At the GFN1-xTB (tight binding) level, Si2GeSn (No. 156) (uniaxially strained by -2.25% along [1-100], zero transverse strain) shows a lowest optical phonon at the zone centre (negative if imaginary) of 44.47 cm⁻¹.
At the rev-vdW-DF2 level, MgCdPb2O4 (No. 99) (remark: doubtful) shows a hole mass (harmonic mean over directions) of 0.935 m_e.